{"compound": "Hf2S7Se3Zr3", "system": "Sn atom occupying a Hf lattice site (SnHf) (next to 2 S and 4 Se) in a sheet, 1/4 substitution", "method": "HSE06", "ΔE_sub [eV]": 4.1}
{"compound": "orthorhombic B2CaRh2", "space_group": "No. 70", "system": "(010)-oriented surface, t_film = 6.9 Å", "method": "rMS-RPBEl", "remark": "doubtful: it includes the strain energy of another functional's geometry", "surface energy [J m⁻²]": 1.7}
{"compound": "monoclinic AlAuCu2Mg4", "space_group": "No. 12", "method": "r2SCAN", "electronic DOS in a window of about ±0.4 eV centered on the Fermi energy [states/eV per atom]": 0.274}
{"compound": "tetragonal Ru2Si2Zr", "space_group": "No. 139", "system": "(100)-oriented surface, t_film = 8.1 Å", "method": "HISS", "remark": "doubtful: it includes the strain energy of another functional's geometry", "surface energy [J m⁻²]": 2.8}
{"compound": "Mo2STe3", "space_group": "C2/m", "system": "sheet, 2 layers", "method": "r²SCAN+rVV10", "energy of cleavage [J m⁻²]": 0.4}
{"compound": "monoclinic CrF5K2O", "space_group": "No. 15", "system": "neutral missing O atom (VO), simulation box of 36 atoms", "method": "r2SCAN", "total spin moment ms of the cell [μB]": 6, "maximum spin magnetic moment on a single atom [μB]": 2.446}
{"compound": "BaIn2Te4", "space_group": "I422", "system": "(100) surface, 4.2 Å film", "method": "r2SCAN", "valence band maximum below the vacuum level [eV]": 5.6}
{"compound": "tetragonal CuTiW", "space_group": "No. 129", "system": "(100)-oriented surface, t_film = 7.8 Å", "method": "HSE06", "work function φ [eV]": 3.8}